Computed values

orthorhombic Ti2CN in No. 59, Pb replacing Ti (next to 2 C and 4 N), 6.25% Pb | PBE | electronic density of states near the Fermi level (within about 0.4 eV) 0.318 states/eV per atom
NiAs2 in Fm-3m | PBE | lowest optical phonon frequency at Γ (imaginary shown as negative) 155.8 1/cm
Föppl-structure lithium peroxide, neutral missing Li atom (site 2 of 2), 32-atom cell | PBE | net spin magnetic moment per cell 1 μB | highest spin magnetic moment among all atomic sites 0.111 μB
trigonal MoSTe in No. 156, Bi replacing S (site 2 of 4), 25% Bi | MS2 | electronic density of states near the Fermi level (within about 0.4 eV) 0.283 states/eV per atom
Pb4CdSTe4 in R3m, (11-20) surface, 4.4 Å film | r2SCAN | surface energy γ 0.17 J m⁻²
ilmenite cadmium metastannate in No. 148, (0001) surface, 10.0 Å film | PBEsol | calculated energy gap 1.63 eV [expt.: bulk CdSnO3 (ilmenite, R-3): band gap 3.07 eV]
monoclinic HfTiZrNbO8 in No. 3 | PBE | average nearest-neighbor distance around Hf (CN = 6) 2.086 Å | average nearest-neighbor distance around Ti (CN = 6) 2.031 Å
tetragonal ordered Sc0.5In0.5N in No. 123, (110) surface, 9.1 Å film | LDA | calculated energy gap 0.15 eV
trigonal tellurium in No. 152, (10-11) surface, 5.3 Å film | PBEsol | surface energy γ 0.60 J m⁻²
tetragonal ZrCuSiAs in No. 129, (100) surface, 5.5 Å film | PBEsol | surface energy γ 1.92 J m⁻²
stishovite (silica), (001) surface, 5.3 Å film | PBE+D3(BJ) | IP 7.86 eV [expt.: SiO2 (amorphous): ionisation energy 9.4 eV]
hexagonal MnNiGe in No. 194, (11-20) surface, 6.1 Å film | LDA (remark: doubtful: it includes the strain energy of another functional's geometry) | surface energy γ 2.05 J m⁻²